{"formula": "Pd1 Ti1 Zn2", "sg": "F-43m, no. 216", "case": "(110) face, 8.6 Å thin film", "xc": "rMS-RPBEl", "remark": "doubtful: it includes the strain energy of another functional's geometry", "surface energy σ [J m⁻²]": 1.57}
{"formula": "ordered Hg0.4Zn0.6Se0.8Te0.2", "sg": "Imm2, no. 44", "case": "(010) face, 6.3 Å thin film", "xc": "MACE-MPA-0 (machine-learned potential)", "surface energy σ [J m⁻²]": 0.22}
{"formula": "Y4Ru3Ni", "sg": "I4/mmm", "case": "(100) surface, 4.7 Å film", "xc": "DFT-HSE06", "remark": "doubtful: it includes the strain energy of another functional's geometry", "surface energy σ [J m⁻²]": 1.46}
{"formula": "Ca2Ag", "sg": "I4/mmm", "case": "(100) surface, 5.5 Å film", "xc": "DFT-r2SCAN", "surface energy σ [J m⁻²]": 0.75}